rev-vdW-DF2 gives the band of the Si-N stretch of N bonded to two C, Hf and Si (mixed with the skeletal bend at N bonded to two C, Hf and Si; one mode per cell) at the reacting site after the step Hf(NEtMe)4 → Hf(NEtMe)3* + NEtMe* on unpassivated Si(100) reconstructed into asymmetric dimers with p(2×2) periodicity (cell area 1.2 nm²) (remark: not checked against measurements; the product may have lower forms) an infrared intensity (per cell, field normal to the surface) of 4.8 km/mol.

DFT (PBEsol) gives the band of the Si-Cl stretch of Cl bonded to Si (mixed with the skeletal bend at Si bonded to two C, Cl and O; one mode per cell) at the reacting site after the step O-H* + SiMe3Cl → O-SiMe2Cl* + CH4 on α-cristobalite SiO2(101) with 4.9 single silanols per nm² (1.6 nm² cell) (remark: not checked against measurements; the product may have lower forms) an infrared intensity (per cell, field normal to the surface) of 1.7 km/mol.

rev-vdW-DF2 predicts that the band of the antisymmetric P-H stretch of PH2 bonded to Ge (one mode per cell) at the reacting site after the step PH3(g) → PH2* + H* (at two bonded surface atoms (bare Ge and bare Ge)) on otherwise H-terminated Ge(110) (cell area 1.4 nm²) (remark: not checked against measurements; the product may have lower forms) has an infrared intensity (per cell, field normal to the surface) of 0.2 km/mol.

DFT (PBEsol) predicts that the band of the C-H stretch of CH2 bonded to C and N (the higher in wavenumber of 2 such; 2 modes per cell) at the reacting site after the step N-H* + Hf(NEtMe)4 → N-Hf(NEtMe)3* + HNEtMe on β-Si3N4(0001) with 6.0 NH2 and 6.0 NH per nm² (1.5 nm² cell) (remark: not checked against measurements; the product may have lower forms) has an infrared intensity (per cell, field normal to the surface) of 4.9 km/mol.